First-principles data

Q: What does DFT (PBEsol) give for Ti GB diffusion in fcc Cu (along the Σ3(111)[1-10] STGB) (remark: the same calculation in r2SCAN missed its lab check)?
A: The Ti_Cu–V_Cu pair migration barrier along [1-10] is 0.75 eV and the Ti_Cu–V_Cu pair migration barrier along [11-2] is 0.75 eV.

Task: estimate the HSE06 hybrid DFT result for Y on Al's site next to interstitial O in α-Al2O3 [R-3c] (charge +1, spin 1/2, about C1 symmetry, nucleus: Al with 6 O at 1.77 to 1.96 Å, 1.79 Å from the atom with the most spin) (remark: the isotropic part lacks core polarization).
Answer: isotropic hyperfine parameter a for ²⁷Al -17.1 MHz and b(²⁷Al) = (A_∥ − A_iso)/2 1.46 MHz

Task: estimate the r2SCAN meta-GGA result for N on C's site next to P on Si's site in 4H-SiC [P63mc] (4H polytype, charge 0, Cs symmetry, atom: the defect's N, with 3 Si as neighbours).
Answer: single-atom spring constant k_max along the stiffest direction with all other atoms clamped 28.7 eV/Å², self-force constant along the middle principal axis with the rest of the lattice frozen 28.0 eV/Å² and self-force constant along the softest principal axis with the rest of the lattice frozen 10.4 eV/Å²

Q: What does ωB97X-D3(BJ) give for the transition state of the gas-phase ligand exchange Ir(Me-amd)(CO)2 + AlH3 → IrH(CO)2 + AlH2(Me-amd) (singlet path, step 1 of 2; Me-amd: N,N'-dimethylacetamidinate)?
A: The Ir-N bond length (bond that breaks during the reaction) is 2.15 Å, the iridium-nitrogen bond order from Mayer analysis for the bond that the reaction breaks is 0.81, the Al-H bond length (bond that breaks during the reaction) is 1.70 Å, the aluminum-hydrogen bond order from Mayer analysis for the bond that the reaction breaks is 0.69, the iridium–hydrogen distance for the bond that the reaction forms is 1.90 Å and the MBO(Ir–H) for the bond formed during the reaction is 0.22.

Q: What does DFT (PBEsol) give for the band of the wag of NH2 bonded to Ga (mixed with the Ga-N stretch of NH2 bonded to Ga; the lower in wavenumber of 2 such; one mode per cell) at the reacting site after the step N-H* + HfCl4 → N-HfCl3* + HCl on NH2/H-terminated GaN(10-10) (one NH2 on each surface Ga, one H on each surface N) (1.0 nm² surface cell) (remark: the product may have lower forms; less sure, as it couples to atoms that were held)?
A: The ω_harm is 579 cm^-1.

Q: What does binary-encounter-Bethe (BEB) theory on G0W0 levels//ωB97X-D3(BJ) give for gaseous SiMe2(OSiH3) (name: dimethyl(siloxo)silicon) (remark: not checked against measurements)?
A: The Maxwell-averaged electron ionisation rate coefficient ⟨σv⟩ at T_e = 2 eV is 5.1e-16 m³/s, the Maxwell-averaged electron ionisation rate coefficient ⟨σv⟩ at T_e = 3 eV is 3.6e-15 m³/s, the Maxwell-averaged electron ionisation rate coefficient ⟨σv⟩ at T_e = 5 eV is 2.2e-14 m³/s and the Maxwell-averaged electron ionisation rate coefficient ⟨σv⟩ at T_e = 10 eV is 1.1e-13 m³/s.

Task: estimate the binary-encounter-Bethe (BEB) theory on G0W0 levels//ωB97X-D3(BJ) result for gaseous PtH (name: platinum monohydride) (remark: not checked against measurements).
Answer: Maxwell-averaged electron ionisation rate coefficient ⟨σv⟩ at T_e = 2 eV 5.6e-16 m³/s, Maxwell-averaged electron ionisation rate coefficient ⟨σv⟩ at T_e = 3 eV 3.6e-15 m³/s, Maxwell-averaged electron ionisation rate coefficient ⟨σv⟩ at T_e = 5 eV 1.8e-14 m³/s and Maxwell-averaged electron ionisation rate coefficient ⟨σv⟩ at T_e = 10 eV 7.6e-14 m³/s

Task: estimate the ωB97X-D3(BJ) result for the gas-phase ligand exchange via proton transfer AlH(CH3)2 + HN(CH3)2 → Al(N(CH3)2)(CH3)2 + H2.
Answer: Al-N distance (new bond, first product) 1.78 Å, Al–N Mayer bond order in the first product (new bond) 1.14, Hirshfeld atomic charge of aluminum in product 1 0.57 e, second-product H–H separation for the newly formed bond 0.76 Å and H–H Mayer bond order (newly formed bond, second product) 1.00

Q: What does r2SCAN meta-GGA give for Hf-substituted In2O3 (Ia-3, 1.56% of In atoms replaced, dopant density 4.8×10²⁰ cm⁻³) (q = 0 dopants repeated periodically, site bonded to 6 O, r2SCAN lattice constants of the undoped host, site point group 2) (remark: not checked against measurements; another form is close in energy, and other methods may prefer it)?
A: The spin–orbit coupling (SOC) contribution to the Fermi level position above the conduction band bottom for rigid-band filling of the pure host to the same electron density is -0.001 eV.

Task: estimate the r2SCAN with semicore states result for an O atom (bonded to 1 In, 1 Ga and 2 Zn at 1.84 to 2.33 Å) in amorphous In-Ga-Zn oxide (In:Ga:Zn = 2:1:2) (defect-free, quenched sample 5) (remark: such values missed their lab check; a learned potential made the glass).
Answer: C_Q (e²qQ/h) of ¹⁷O 4.11 MHz

Task: estimate the r2SCAN+rVV10//rev-vdW-DF2 result for the reaction Si2Cl6* → 2 SiCl3* on Si-terminated PtSi(011) (axes b < a < c) precovered with 3.8 PF3 per nm² (1.58 nm² cell) (remark: the same calculation in rev-vdW-DF2 missed its lab check on clean surfaces' barriers; the layer has a lower arrangement that the search missed; the surface itself rearranges; only an estimate, as no saddle converged; the clean surface's value is doubtful; it binds differently on the clean surface).
Answer: TS energy shift, covered minus clean surface, gas-referenced 0.55 eV

Task: estimate the HSE06 on r2SCAN+rVV10 geometries result for a vacancy of O at the 180° domain wall on (100) in polar orthorhombic (Pca21) HfO2 (with the tetragonal pattern kept and the polar layers in register, charge +1, defect at (0.25, 0.75, 0.25) of the non-polar parent's cell, 3-fold O site, one defect per 51 Å² of wall, wall moving with oxygen staying in its cation tetrahedron) (remark: not checked against measurements; the wall slides freely from some places; the fixed cell favours places midway through a step; depends on the cell's width; uncorrected for its images' field, which can attract the wall).
Answer: E_b (wall step through the defect, easier direction) 0.115 eV, ΔE‡ of the domain-wall step through the defect, harder direction 0.142 eV, E_a for domain-wall motion past the defect (overall, easy direction) 0.539 eV and overall migration barrier of the domain wall past the defect in the harder direction 0.544 eV